DFT results

GGA-PBEsol predicts that Mg2Zn3S3Te2 [R3m] (+2% uniaxial strain along [1-100], other dimensions held) has a ΔE vs. the undeformed cell of 2.660 meV per atom and a uniaxial stress σ (positive in tension) of 1.753 GPa.